Calculated properties

At the r2SCAN+rVV10 level, La2CuInS5 [Cmc21] shows a density of 5.35 g/cm³, an energy above competing phases of 39 meV/atom and a cohesive energy of 5.07 eV/atom.
At the DFT-r2SCAN level, RbNaLu2O4 [P63/mmc] shows a density of 7.43 g/cm³, an energy above competing phases of 4 meV/atom and a cohesive energy of 5.73 eV/atom.
At the DFT-r2SCAN level, Ti17Si7 [I422] shows a density of 4.44 g/cm³, an energy above competing phases of 55 meV/atom, a cohesive energy of 5.25 eV/atom and a states at Fermi level of 0.67 per eV per atom.
When ZrGeTe (P4/nmm) is measured, the density is 7.51 g/cm³ (tetragonal, directly measured, not X-ray). At the r2SCAN+rVV10 level, ZrGeTe [P4/nmm] shows a density of 7.07 g/cm³, an energy above competing phases of -59 meV/atom, a cohesive energy of 5.10 eV/atom and a states at Fermi level of 0.18 per eV per atom.
According to r2SCAN+rVV10, GdSc22AlTe12S24 [Pmm2] has a density of 3.86 g/cm³, an energy above competing phases of 40 meV/atom and a cohesive energy of 5.30 eV/atom.
According to DFT-r2SCAN, Hf8ON7 [Fm-3m] has a density of 13.76 g/cm³, a cohesive energy of 7.39 eV/atom and a states at Fermi level of 0.282 per eV per atom.
At the DFT-r2SCAN level, Li4Ba3Cu2Ge2SiS12 [C2] shows a density of 3.48 g/cm³ and a cohesive energy of 4.17 eV/atom.
At the r2SCAN+rVV10 level, Cs2Sc6S9 [P-62m] (without spin polarization) shows a density of 3.37 g/cm³, a cohesive energy of 5.31 eV/atom and a states at Fermi level of 0.287 per eV per atom.
At the r2SCAN+rVV10 level, Cd6SnSe4S4 [P-42m] shows a density of 5.12 g/cm³, an energy above competing phases of 15 meV/atom and a cohesive energy of 2.99 eV/atom.
According to DFT-r2SCAN, Mn3Ru6Sn2Sb [P-3m1] has a density of 10.46 g/cm³, an energy above competing phases of -11 meV/atom, a cohesive energy of 4.95 eV/atom and a states at Fermi level of 0.46 per eV per atom.
At the DFT-r2SCAN level, Cu3Se [I-43d] shows a density of 7.61 g/cm³, an energy above competing phases of 202 meV/atom, a cohesive energy of 3.47 eV/atom and a states at Fermi level of 0.35 per eV per atom.
According to DFT-r2SCAN, LiSr3NH4 [I4/mcm] has a density of 3.53 g/cm³, an energy above competing phases of 100 meV/atom and a cohesive energy of 2.92 eV/atom.
At the r2SCAN+rVV10 level, GeSiAs [C2/m] shows a density of 4.10 g/cm³, an energy above competing phases of 61 meV/atom and a cohesive energy of 3.99 eV/atom.
According to DFT-r2SCAN, Na2Li6Ti12B32Cl [R-3m] has a density of 3.28 g/cm³, a cohesive energy of 5.91 eV/atom and a states at Fermi level of 0.111 per eV per atom.
According to DFT-r2SCAN, NiAg4O [I4/mmm] has a density of 9.39 g/cm³, an energy above competing phases of 173 meV/atom, a cohesive energy of 3.38 eV/atom and a states at Fermi level of 0.25 per eV per atom.
At the vdW-DF-cx level, MgTiN2 [I41/amd] shows a density of 4.31 g/cm³, an energy above competing phases of 40 meV/atom and a states at Fermi level of 0.02 per eV per atom.
At the r2SCAN+rVV10 level, CsY6Ni4Bi5Te2 [R-3m] shows a density of 7.53 g/cm³, a cohesive energy of 4.56 eV/atom and a states at Fermi level of 0.086 per eV per atom.
Experiment gives ScSi (Cmcm) a density of 3.363 g/cm³ (X-ray). According to DFT-r2SCAN, CrB-type ScSi has a density of 3.35 g/cm³, an energy above competing phases of -78 meV/atom, a cohesive energy of 5.22 eV/atom and a states at Fermi level of 0.49 per eV per atom.
At the DFT-r2SCAN level, Gd7Ti5O20 [Pmc21] shows a density of 6.37 g/cm³, an energy above competing phases of 41 meV/atom and a cohesive energy of 6.96 eV/atom.
According to r2SCAN+rVV10, Sr3GeO [Pnma] has a density of 4.58 g/cm³, an energy above competing phases of -22 meV/atom and a cohesive energy of 4.18 eV/atom.
According to DFT-r2SCAN, SrCaU2O8 [C2/m] has a density of 7.66 g/cm³ and an energy above competing phases of 4 meV/atom.
At the DFT-PBEsol level, TbPtSn [P-62m] shows a density of 12.35 g/cm³ and a states at Fermi level of 0.30 per eV per atom.
According to r2SCAN+rVV10, Ba5Ge3O [P4/ncc] has a density of 5.14 g/cm³, an energy above competing phases of 56 meV/atom, a cohesive energy of 4.05 eV/atom and a states at Fermi level of 0.36 per eV per atom.
According to r2SCAN+rVV10, GeSbAsO6 [P3] has a density of 5.66 g/cm³ and a cohesive energy of 4.44 eV/atom.